Calculated properties

According to r2SCAN meta-GGA, Ir$_{2}$Y$_{6}$O(010) surface (P2$_{1}$/c) (outermost layer 2 Y, subsurface Ir) has a perpendicular relaxation of the outermost yttrium atoms away from the slab's central plane of -0.31 Å.